Simulation summary

1. atomic helium (one atom) on free-standing pristine ML 1H-TaS₂, transition-state structure for through-plane transport: rev-vdW-DF2 harmonic wavenumber ν̃ of the highest-frequency guest mode (rigid membrane) 738 cm^-1, frozen-sheet ν̃_harm of the 2nd highest guest mode 672 cm^-1, wavenumber of the imaginary mode along the path with the sheet atoms held in place 554 cm^-1
2. one NH₃ molecule interacting with a free-standing graphene sheet with a naphthalene-shaped ten-atom vacancy whose 8 edge atoms are each bonded to one H atom, transition-state structure for through-plane transport: r²SCAN+rVV10 harmonic wavenumber ν̃ of the highest-frequency guest mode (rigid membrane) 3611 cm^-1, frozen-sheet ν̃_harm of the 2nd highest guest mode 3588 cm^-1, wavenumber of the guest's 3rd highest vibration in the harmonic approximation (sheet immobilized) 3466 cm^-1, 4th largest harmonic eigenfrequency of the guest with the host lattice fixed 1657 cm^-1, 5th largest harmonic eigenfrequency of the guest with the host lattice fixed 1642 cm^-1, 6th largest harmonic eigenfrequency of the guest with the host lattice fixed 1055 cm^-1
3. one NH3 molecule on free-standing monolayer h-BN with a ten-atom hole (two fused rings) whose 8 rim atoms each carry one H, the relaxed defect's two sides differ, and one is called the upper, at the transition state for passing through: r²SCAN+rVV10 (remark: a lower path may be missing) harmonic wavenumber ν̃ of the highest-frequency guest mode (rigid membrane) 3573 cm^-1, frozen-sheet ν̃_harm of the 2nd highest guest mode 3549 cm^-1, wavenumber of the guest's 3rd highest vibration in the harmonic approximation (sheet immobilized) 3449 cm^-1, 4th largest harmonic eigenfrequency of the guest with the host lattice fixed 1656 cm^-1, 5th largest harmonic eigenfrequency of the guest with the host lattice fixed 1652 cm^-1, 6th largest harmonic eigenfrequency of the guest with the host lattice fixed 1131 cm^-1
4. one Br atom on free-standing monolayer h-BN with a divacancy, at the point of landing: r²SCAN+rVV10 harmonic wavenumber ν̃ of the highest-frequency guest mode (rigid membrane) 215 cm^-1, frozen-sheet ν̃_harm of the 2nd highest guest mode 204 cm^-1, wavenumber of the guest's 3rd highest vibration in the harmonic approximation (sheet immobilized) 107 cm^-1